With r2SCAN+rVV10, we obtain for LuMgTiH7 (C2/m) a net spin moment of 0.00 μB/atom.
Calculations on monoclinic NdCu2O4 (C2/c, No. 15) with a study of an altermagnet's splitting in HSE06 (with r2SCAN's k-mesh correction) (remark: from a coarse k-mesh) yield a HSE06 mean altermagnetic band splitting of 0.032 eV.
Calculations on orthorhombic YRu2O5 (Pnma, No. 62) with r²SCAN yield a largest local moment of 0.28 μB, a saturation magnetisation μ_0M_s of 0.00 T, an abs((N_↑ − N_↓)/(N_↑ + N_↓)) at EF of 0.00 % and an energy advantage of parallel spin alignment over the best alternative arrangement of -7.9 meV per magnetic atom.
Calculations on AlAsO4 (P-421m) with r²SCAN yield a theoretical density of 5.13 g/cm³, a formation energy ΔEcp relative to the most competing phases of 21 meV per atom and a cohesive energy of the solid of 5.12 eV per atom. In experiments on AlAsO4 (trigonal, P3121), the density is 3.359 g/cm³.
With GGA-PBEsol, we obtain for the (111) surface of Ca5PtSi2 (I4/mcm) (remark: perhaps lowered by a distortion) an E_surf of 0.74 J/m².
With r²SCAN, we obtain for monoclinic K6Os3Nb3O12(BO3)4 (C2/m, No. 12) a net spin moment of 0.00 μB/atom.
Calculations on the (130) facet of orthorhombic Mn5GaN2 (Cmcm, No. 63) with r²SCAN yield an E_surf of 1.07 J/m².
Calculations on orthorhombic Ti2NiGe2 (Pmn21, No. 31) with r²SCAN (remark: the magnetic order is undecided) yield a largest local moment of 0.28 μB, a saturation magnetisation μ_0M_s of 0.01 T, an abs((N_↑ − N_↓)/(N_↑ + N_↓)) at EF of 9 % and an energy advantage of parallel spin alignment over the best alternative arrangement of 0.0 meV per magnetic atom.